Relaxed structures from a DFT study of Ag on Zn's site next to Al on Zn's site in ZnO (P63mc)

They can include metastable forms, forms that only their symmetry keeps from distorting, and reference structures, such as a clean host or a free molecule. Many lattices were held, and may come from another functional. Learned potentials proposed many of the starting structures, and made any amorphous part.

A supercell with the defect (1 Ag, 1 Al, 36 O and 34 Zn atoms), relaxed in r2SCAN:
72
Lattice="1.6177 -8.4059 -5.2115 -1.6177 8.4059 -5.2115 9.7063 0 -5.2115" pbc="T T T"
O 8.09 -0.918 -13.658
Zn 9.706 -1.861 -13.012
Zn 8.118 0.937 -13.017
O 8.035 0.949 -11.066
O 6.476 3.716 -11.076
O 8.059 6.549 -11.055
O 8.103 -4.866 -10.983
O 6.52 -1.873 -11.034
O 9.66 -1.943 -11.041
O 4.888 0.905 -11.033
Zn 3.238 1.855 -10.508
Zn 9.71 -3.773 -10.405
Zn 6.474 -3.749 -10.42
Zn 4.872 -0.966 -10.421
Zn 1.607 -0.946 -10.429
Zn 8.11 -0.904 -10.414
Zn 6.453 1.872 -10.389
Zn 4.874 4.668 -10.416
Zn 8.07 4.681 -10.415
O 8.103 -6.553 -8.632
O 1.607 -0.959 -8.466
O -0.023 1.905 -8.462
O 3.24 1.853 -8.49
O 1.6 4.683 -8.466
O 9.695 -3.753 -8.438
O 3.245 -3.724 -8.45
O 6.489 -3.737 -8.449
O 4.86 -0.935 -8.44
O 8.095 -0.913 -8.425
O 6.481 1.877 -8.427
O 4.893 4.667 -8.443
O 8.076 4.669 -8.433
O 4.876 -6.536 -8.094
Zn 1.611 0.933 -7.871
Zn 3.233 3.728 -7.867
Zn 6.504 -7.504 -7.802
Zn 1.632 -4.659 -7.845
Zn 8.083 -4.688 -7.825
Zn 4.857 -4.636 -7.788
Zn 3.231 -1.855 -7.829
Zn 6.475 -1.865 -7.817
Zn 9.704 -1.879 -7.821
Zn 4.841 0.941 -7.824
Zn 8.086 0.942 -7.807
Zn 6.477 3.73 -7.802
Zn 0.012 3.753 -7.791
Zn 1.629 6.54 -7.815
Zn 4.869 6.522 -7.795
O 1.333 0.768 -5.971
O 3.251 3.948 -5.951
O 1.619 -4.653 -5.865
O 5.206 0.884 -5.876
O 3.189 -7.485 -5.812
O 4.859 -4.639 -5.793
O 6.497 -1.883 -5.843
O 3.248 -1.84 -5.848
O 8.012 1.028 -5.772
O -0.014 3.757 -5.817
O 1.61 6.57 -5.846
Zn 1.641 -6.496 -5.206
Zn 3.232 -3.712 -5.22
Zn 1.591 -0.974 -5.214
Zn 4.87 -0.941 -5.214
Zn 8.079 -0.925 -5.205
Ag 3.15 1.801 -5.152
Al 6.512 1.837 -5.217
Zn -0.031 1.881 -5.209
Zn 1.632 4.682 -5.222
O 1.612 -0.951 -3.236
O 4.88 -0.948 -3.238
O -0.012 1.866 -3.221
Zn 1.606 0.914 -2.6

A supercell with the defect (1 Ag, 1 Al, 36 O and 34 Zn atoms), relaxed in HSE06:
72
Lattice="1.6177 -8.4059 -5.2115 -1.6177 8.4059 -5.2115 9.7063 0 -5.2115" pbc="T T T"
O 8.088 -0.921 -13.659
Zn 9.705 -1.863 -13.015
Zn 8.116 0.934 -13.023
O 8.039 0.947 -11.07
O 6.476 3.715 -11.079
O 8.058 6.549 -11.054
O 8.102 -4.866 -10.983
O 6.519 -1.871 -11.035
O 9.662 -1.942 -11.041
O 4.887 0.907 -11.033
Zn 3.237 1.855 -10.499
Zn 9.712 -3.772 -10.406
Zn 6.471 -3.746 -10.419
Zn 4.87 -0.964 -10.423
Zn 1.605 -0.944 -10.427
Zn 8.109 -0.906 -10.416
Zn 6.458 1.87 -10.396
Zn 4.873 4.663 -10.417
Zn 8.07 4.679 -10.418
O 8.101 -6.554 -8.633
O 1.606 -0.959 -8.462
O -0.022 1.902 -8.459
O 3.242 1.853 -8.481
O 1.598 4.682 -8.465
O 9.695 -3.753 -8.438
O 3.244 -3.724 -8.446
O 6.486 -3.739 -8.448
O 4.859 -0.937 -8.441
O 8.094 -0.914 -8.425
O 6.483 1.876 -8.433
O 4.894 4.665 -8.443
O 8.075 4.667 -8.433
O 4.87 -6.538 -8.107
Zn 1.611 0.931 -7.862
Zn 3.232 3.731 -7.865
Zn 6.494 -7.504 -7.803
Zn 1.631 -4.661 -7.843
Zn 8.082 -4.687 -7.829
Zn 4.854 -4.642 -7.786
Zn 3.23 -1.855 -7.826
Zn 6.474 -1.867 -7.819
Zn 9.703 -1.879 -7.821
Zn 4.848 0.937 -7.829
Zn 8.085 0.942 -7.809
Zn 6.477 3.726 -7.807
Zn 0.011 3.75 -7.792
Zn 1.625 6.54 -7.816
Zn 4.867 6.521 -7.796
O 1.354 0.78 -5.958
O 3.247 3.959 -5.95
O 1.619 -4.654 -5.863
O 5.213 0.882 -5.877
O 3.189 -7.483 -5.808
O 4.857 -4.641 -5.791
O 6.497 -1.888 -5.844
O 3.249 -1.839 -5.844
O 8.01 1.027 -5.771
O -0.014 3.756 -5.818
O 1.607 6.573 -5.845
Zn 1.638 -6.495 -5.204
Zn 3.233 -3.711 -5.22
Zn 1.592 -0.968 -5.214
Zn 4.875 -0.943 -5.213
Zn 8.076 -0.928 -5.206
Ag 3.176 1.82 -5.166
Al 6.513 1.838 -5.217
Zn -0.027 1.878 -5.211
Zn 1.627 4.688 -5.22
O 1.609 -0.949 -3.234
O 4.878 -0.948 -3.236
O -0.014 1.865 -3.22
Zn 1.604 0.915 -2.595

A supercell with the defect (1 Ag, 1 Al, 36 O and 34 Zn atoms), relaxed in PBEsol:
72
Lattice="1.6177 -8.4059 -5.2115 -1.6177 8.4059 -5.2115 9.7063 0 -5.2115" pbc="T T T"
O 8.088 -0.92 -13.659
Zn 9.706 -1.86 -13.013
Zn 8.117 0.935 -13.018
O 8.042 0.949 -11.066
O 6.476 3.717 -11.075
O 8.06 6.55 -11.055
O 8.102 -4.853 -10.989
O 6.519 -1.871 -11.035
O 9.665 -1.939 -11.042
O 4.888 0.906 -11.033
Zn 3.238 1.856 -10.504
Zn 9.714 -3.77 -10.405
Zn 6.474 -3.746 -10.418
Zn 4.871 -0.965 -10.422
Zn 1.608 -0.944 -10.43
Zn 8.112 -0.905 -10.415
Zn 6.458 1.871 -10.391
Zn 4.873 4.667 -10.415
Zn 8.071 4.682 -10.416
O 8.102 -6.552 -8.622
O 1.607 -0.958 -8.466
O -0.022 1.901 -8.462
O 3.239 1.855 -8.491
O 1.601 4.68 -8.464
O 9.695 -3.753 -8.439
O 3.243 -3.725 -8.449
O 6.488 -3.735 -8.449
O 4.857 -0.936 -8.442
O 8.095 -0.915 -8.428
O 6.479 1.875 -8.428
O 4.89 4.666 -8.443
O 8.077 4.67 -8.434
O 4.876 -6.534 -8.103
Zn 1.613 0.933 -7.868
Zn 3.233 3.726 -7.86
Zn 6.502 -7.506 -7.801
Zn 1.63 -4.661 -7.842
Zn 8.082 -4.686 -7.823
Zn 4.856 -4.634 -7.789
Zn 3.229 -1.855 -7.827
Zn 6.473 -1.864 -7.816
Zn 9.704 -1.88 -7.82
Zn 4.838 0.938 -7.826
Zn 8.086 0.94 -7.81
Zn 0.011 3.75 -7.793
Zn 6.477 3.73 -7.807
Zn 1.628 6.537 -7.813
Zn 4.868 6.521 -7.795
O 1.349 0.776 -5.966
O 1.621 -4.655 -5.864
O 5.189 0.882 -5.88
O 3.252 3.94 -5.945
O 3.192 -7.483 -5.816
O 4.859 -4.641 -5.795
O 6.493 -1.883 -5.843
O 3.248 -1.844 -5.847
O 8.016 1.021 -5.778
O -0.013 3.758 -5.82
O 1.61 6.567 -5.844
Zn 1.64 -6.499 -5.207
Zn 3.235 -3.714 -5.217
Zn 1.597 -0.969 -5.212
Zn 4.866 -0.94 -5.211
Zn 8.076 -0.929 -5.205
Al 6.507 1.839 -5.218
Zn -0.022 1.884 -5.208
Zn 1.632 4.679 -5.22
Ag 3.149 1.808 -5.143
O 1.612 -0.951 -3.235
O 4.878 -0.95 -3.236
O -0.013 1.866 -3.222
Zn 1.606 0.915 -2.603

A supercell with the defect (1 Ag, 1 Al, 36 O and 34 Zn atoms), relaxed in RPBE:
72
Lattice="1.6177 -8.4059 -5.2115 -1.6177 8.4059 -5.2115 9.7063 0 -5.2115" pbc="T T T"
O 8.089 -0.912 -13.655
Zn 9.707 -1.851 -13.008
Zn 8.12 0.945 -13.013
O 8.026 0.958 -11.062
O 6.474 3.72 -11.071
O 8.055 6.554 -11.059
O 8.106 -4.863 -10.98
O 6.524 -1.884 -11.029
O 9.658 -1.948 -11.036
O 4.894 0.897 -11.032
Zn 3.24 1.854 -10.531
Zn 6.475 -3.763 -10.423
Zn 9.712 -3.779 -10.401
Zn 1.613 -0.955 -10.443
Zn 4.879 -0.972 -10.415
Zn 8.113 -0.897 -10.415
Zn 6.445 1.88 -10.374
Zn 4.875 4.676 -10.408
Zn 8.066 4.689 -10.413
O 8.107 -6.55 -8.632
O 3.249 -3.721 -8.455
O 6.498 -3.73 -8.451
O 1.608 -0.961 -8.478
O -0.025 1.911 -8.473
O 3.241 1.854 -8.512
O 1.608 4.681 -8.461
O 9.697 -3.754 -8.434
O 4.862 -0.928 -8.434
O 8.098 -0.908 -8.426
O 6.476 1.88 -8.413
O 4.89 4.667 -8.434
O 8.075 4.677 -8.431
O 4.894 -6.524 -8.077
Zn 1.633 -4.652 -7.851
Zn 1.615 0.938 -7.902
Zn 3.235 3.716 -7.86
Zn 6.524 -7.506 -7.803
Zn 8.083 -4.693 -7.82
Zn 4.864 -4.617 -7.789
Zn 3.23 -1.851 -7.834
Zn 6.479 -1.86 -7.816
Zn 9.704 -1.88 -7.825
Zn 4.828 0.947 -7.815
Zn 8.086 0.944 -7.801
Zn 6.48 3.737 -7.793
Zn 0.016 3.754 -7.789
Zn 1.636 6.54 -7.815
Zn 4.873 6.524 -7.79
O 1.295 0.752 -6.006
O 1.624 -4.648 -5.872
O 3.248 -1.839 -5.853
O 5.182 0.906 -5.865
O 3.261 3.879 -5.933
O 3.188 -7.491 -5.825
O 4.862 -4.633 -5.791
O 6.491 -1.875 -5.84
O 8.007 1.03 -5.772
O -0.015 3.764 -5.815
O 1.621 6.555 -5.845
Zn 1.641 -6.495 -5.22
Zn 3.234 -3.709 -5.218
Zn 1.594 -0.978 -5.215
Zn 4.861 -0.928 -5.215
Zn 8.076 -0.917 -5.204
Al 6.508 1.842 -5.216
Zn -0.034 1.891 -5.207
Zn 1.649 4.663 -5.227
Ag 3.088 1.729 -5.117
O 1.617 -0.952 -3.237
O 4.884 -0.949 -3.239
O -0.012 1.869 -3.221
Zn 1.612 0.919 -2.617
